First-principles data

crystal  symmetry  case  method  remark  result
aniline adsorbed on a free monolayer of MoS2, with one top S in 16 missing  -  non-dissociative adsorption, θ = 0.72 nm⁻²  r²SCAN+rVV10  -  surface deformation energy 0.00 eV; energy cost of distorting the adsorbate from its free geometry to its adsorbed geometry 0.00 eV; interaction energy of the strained adsorbate and surface in the distortion/interaction analysis -0.64 eV; E_ads,nl (nonlocal dispersion part of the adsorption energy) -0.40 eV
wurtzite GaN  P63mc  Hg on Ga's site  DD-RSH-CAM  a charge may not be stable; this method missed its lab check  max. stable charge state q 1 e; lowest stable defect charge state -1 e
nickel–thallium neutral-atom pair in isolation  -  lowest electronic state found, classical scattering, repulsive part of the potential, vs. center-of-mass energy  scalar-relativistic PBE0  not checked against measurements  momentum-transport cross section for collisions at 100 eV 4.68 Å²; momentum-transport cross section for collisions at 300 eV 2.99 Å²; momentum-transport cross section for collisions at 1000 eV 1.67 Å²; momentum-transport cross section for collisions at 3000 eV 0.935 Å²
monoclinic ZrO2  P21/c  Cr on Zr's site, in its lowest form at each charge  DD-r²SCAN  not checked against measurements  Ω_rel for q = -2 with EF at the valence-band maximum 3.9 Å3; defect relaxation volume in charge state -2 at EF = E_CBM 3.3 Å3
pristine monoclinic HfO₂(001)  -  surface Hf atom (bonded to 6 O; 0.8 Å below the adsorbate-free surface's top heavy atom) beside reacted HF (split into F (on Hf) and H (on O)), adsorbate coverage of 0.95 per nm²  r²SCAN+rVV10  the surface is metastable, as it has a lower form; other products may be lower  smallest bond length d(Hf–O) 2.04 Å; largest bonded Hf–O distance 2.23 Å
amorphous In-Ga oxide (In:Ga = 2:1)  -  In atom (bonded to 6 O at 2.12 to 2.28 Å) (the higher in coupling of 2 such), defect-free, quenched sample 1  HSE06 on r²SCAN geometries  such values missed their lab check, which had only other elements; a learned potential made the glass  quadrupole coupling constant C_Q of ¹¹⁵In 145 MHz
clean TiN(100)  -  reaction [C5H4N]* + Ru(PhEt)(Et-chd) → [C5H4N]Ru(PhEt)* + Et-chd (Ru(PhEt)(Et-chd) = (1-ethyl-1,4-cyclohexadiene)(ethylbenzene)ruthenium) at a full inhibitor layer of pyridine (bound by pyridine → C5H4N* + ½ H2; 4.5 per nm²), supercell area of 1.78 nm²  r²SCAN+rVV10  not checked against measurements; from a constrained structure, not a true saddle  transition-state energy relative to the separated reactants 5.53 eV
acetic acid adsorbed on α-cristobalite SiO2(101) with 4.9 single silanols per nm²  -  non-dissociative adsorption, θ = 0.61 nm⁻²  CCSD(T)-corrected RPA+rSE//r²SCAN+rVV10  this method missed its lab check  electronic adsorption energy ΔE_ads, exothermic negative -0.83 eV
wurtzite-type ZnO containing Al at 8.33% of cation sites and charge-balancing cation vacancies at 4.17% of cation sites  -  fully relaxed, single Zn₄₂Al₄O₄₈ SQS, single domain  LDA  not checked against measurements  e33 piezoelectric coefficient 1.30 C/m2; e31 piezoelectric coefficient -0.64 C/m2; e15 piezoelectric coefficient -0.51 C/m2; e31,f -1.30 C/m2
Os₂Al₃  I4/mmm  structure optimized with r2SCAN  PBEsol + Boltzmann transport with a constant mean free path  not checked against measurements  transverse Lorentz-force magnetoresistance Δρ/ρ (mean over three axes, B × MFP = 100 T nm) 0.53 %; transverse Lorentz-force magnetoresistance Δρ/ρ (mean over three axes, B × MFP = 1000 T nm) 24 %; three-axis-averaged longitudinal orbital magnetoresistance at Bλ = 100 T·nm 0.13 %; three-axis-averaged longitudinal orbital magnetoresistance at Bλ = 1000 T·nm 6.9 %
interstitial H near the Si₄O₅N₂/Si(001) interface  -  0.5 Å into the Si from interface 2, bonded to 1 N at charge +1, bonded to 1 Si at charge -1  TASK  one site in one model; shallow levels aren't counted; its depth differs with its charge  thermodynamically stable charge state with the Fermi level at the Si valence band maximum 1 e; stable charge state at the Si CBM -1 e
amorphous 2:1:2 indium-gallium-zinc oxide  -  Ga atom (bonded to 4 O; 3.46 Å from the defect) at interstitial H (charge +1; as a hydroxyl; nearest metals Ga at 2.3 Å, Zn at 2.4 Å, Ga at 2.5 Å, Ga at 2.9 Å and In at 3.3 Å)  r2SCAN  not checked against measurements; a learned potential made the glass; includes a lasting rearrangement of the glass; without the cell's charged background, about 0.2 eV higher per unit of positive charge; with the core hole its sign may differ  initial-state gallium 1s core-electron binding energy minus its mean value in the film without defects 0.02 eV; initial-state contribution to the Ga 1s binding energy shift, referenced to the same atom with no defect present 0.04 eV
gas-phase dissociative electron attachment e⁻ + SiCl3(NMe2) → SiCl2(NMe2) + Cl⁻  -  -  ωB97M-V//ωB97X-D3(BJ)  not checked against measurements  thermodynamic energy threshold E_thr at 0 K 1.22 eV
GaCl₃/W(110), clean surface  -  non-dissociative adsorption, θ = 0.88 nm⁻²  r²SCAN+rVV10  at best metastable, as a reacted form is lower in r2SCAN+rVV10  minimum Cl-W distance between adsorbate Cl and surface W 2.71 Å; minimum Ga-W distance between adsorbate Ga and surface W 2.62 Å; largest adsorption-induced change in Ga-Cl bond length 0.209 Å
gas-phase dissociative ionization e⁻ + HfCp2H → HfCpH⁺ + Cp + 2 e⁻  -  -  PBE0-D3(BJ)//ωB97X-D3(BJ)  not checked against measurements  thermodynamic energy threshold E_thr at 0 K 10.95 eV
beta-SiC  -  manganese on the silicon site (MnSi), charge state +1, 2 unpaired electrons, free-carrier scattering neglected, defect concentration 1 × 10²⁰ cm⁻³  HSE06 (partly with r²SCAN force constants) + T-matrix and Boltzmann transport  the same calculation in r2SCAN missed its lab check on dopants that give free carriers; the defect's scattering is probably a little low; leaves out scattering by the defect's spin or reorientation; from a small supercell, whose images affect the defect strongly  mean phonon-defect scattering rate at 2 THz (force-constant perturbation only) 0.077 ns⁻¹; mean phonon-defect scattering rate at 3 THz (force-constant perturbation only) 0.41 ns⁻¹; mean phonon-defect scattering rate at 4 THz (force-constant perturbation only) 1.4 ns⁻¹; mean phonon-defect scattering rate at 6 THz (force-constant perturbation only) 7.5 ns⁻¹; mean phonon-defect scattering rate at 8 THz (force-constant perturbation only) 50 ns⁻¹; mean phonon-defect scattering rate at 12 THz (force-constant perturbation only) 45 ns⁻¹